First-principles data

Ca₂BrF₂ (space group P4/nmm) by r2SCAN, from the optical spectrum -> plasma energy of the free electrons 2.30 eV
RhAuAl4 (space group I41/amd) by r2SCAN, from the optical spectrum -> plasma energy of the free electrons 7.21 eV
ScMgCu2 (space group Fm-3m), wavelength: 250, thickness: 10 by PBEsol, from the optical spectrum -> plasma energy of the free electrons 5.67 eV
TaPd₂ (space group Immm) by r2SCAN, from the optical spectrum -> plasma energy of the free electrons 5.55 eV
YNiSi₃ (space group Cmmm) by r2SCAN+rVV10, from the optical spectrum -> plasma energy of the free electrons 4.21 eV
YMgSn (space group I4/mmm) by r2SCAN, from the optical spectrum -> plasma energy of the free electrons 3.08 eV
ordered Na₀.₅Li₀.₅In (space group P4/mmm) by r2SCAN+rVV10, from the optical spectrum -> plasma energy of the free electrons 7.94 eV
Li2RaBi2 (space group P4/nmm) by r2SCAN+rVV10, from the optical spectrum -> plasma energy of the free electrons 4.24 eV
Nb₃N₄ (space group P6₃/m) by r2SCAN, from the optical spectrum -> plasma energy of the free electrons 2.37 eV
Nb3Au2 (space group I4/mmm) by r2SCAN, from the optical spectrum -> plasma energy of the free electrons 4.25 eV
Lu₂In₃Sn₃ (space group R3̄m) by r2SCAN+rVV10, from the optical spectrum -> plasma energy of the free electrons 6.80 eV
CaPdCd2 (space group Pnma) by r2SCAN, from the optical spectrum -> plasma energy of the free electrons 4.23 eV
LiCdIn (space group Pmma) by r2SCAN, from the optical spectrum -> plasma energy of the free electrons 5.07 eV
Ti₂Pd₃Pt₃ (space group P6₃/mmc), wavelength: 633, thickness: 10 by r2SCAN, from the optical spectrum -> plasma energy of the free electrons 1.60 eV
CaPd₂Zn₃ (space group P6/mmm) by r2SCAN, from the optical spectrum -> plasma energy of the free electrons 6.14 eV
Li₄Zn₃Ga (space group P4̄m2) by r2SCAN, from the optical spectrum -> plasma energy of the free electrons 6.96 eV